Simulation summary

When InLuOS (space group Cmme, orthorhombic) is calculated with SevenNet-0 (machine-learned potential), the formation energy is -1.91 eV/atom. When CaMn2As2 (calcium manganese arsenide) (space group P21/m, monoclinic) is calculated with PBEsol (remark: doubtful), the density of states within about 0.2 eV of the Fermi level is 0.659 states/eV per atom, the spin polarisation near the Fermi level is -8.57 % and the largest spin moment on one atom is 2.486 μB. When AlVO4 (aluminum vanadium oxide) (space group F-43m, cubic) is calculated with PBEsol, the shear modulus (Hill average) is 22.99 GPa, the Young's modulus (Hill average) is 64.02 GPa, the elastic constant C11 is 118.2 GPa, the elastic constant C12 is 89.71 GPa and the elastic constant C44 is 31.71 GPa. We ran TM on Hg2Zn3S5 (mercury zinc sulfide) (space group R3m, rhombohedral) (remark: doubtful: it includes the strain energy of another functional's geometry) and found that its formation energy is -0.48 eV/atom. When AlTe (space group Fm-3m) (+0.75% uniaxial strain along [001]) is calculated with HSE06, the density of states within about 0.2 eV of the Fermi level is 0.423 states/eV per atom, the mean Fermi velocity is 10.03 10⁵ m/s, the energy relative to the unstrained cell is 0.498 meV/atom and the uniaxial stress, positive in tension is 0.655 GPa. We ran PBEsol on AgCa2O6I (space group R3, rhombohedral) (+3% uniaxial strain along [1-100]) and found that its lowest optical phonon at the zone centre (negative if imaginary) is 57.15 cm⁻¹, its mean electronic relative permittivity is 3.976 and its long-wavelength refractive index (mean over directions) is 1.994. When ScCuSnS3 (space group Ama2) is calculated with PBEsol, the bulk modulus is 49 GPa. We ran Tersoff (force field) on GeSi3 (space group R-3, rhombohedral) (+0.5% biaxial strain in the (0001) plane) and found that its energy relative to the unstrained cell is 0.428 meV/atom and its mean in-plane stress, positive in tension is 0.741 GPa. When intermetallic SrIrNiZn (space group R3m, rhombohedral) is calculated with r2SCAN, the formation energy is -0.26 eV/atom. When Yb2ScInO (ytterbium scandium indium oxide) (space group P4/mmm, tetragonal) is calculated with PBEsol (remark: doubtful), the lattice constant a is 4.683 Å and the lattice constant c is 4.467 Å. When Hf2Mg2AsP3 (space group Pm, monoclinic) (at 1.5 GPa) is calculated with MACE-MPA-0 (machine-learned potential), the lowest optical phonon at the zone centre (negative if imaginary) is 60.32 cm⁻¹. We ran HSE06 on MgAl2Ge2 (space group P-3m1) and found that its density of states within about 0.2 eV of the Fermi level is 0.078 states/eV per atom.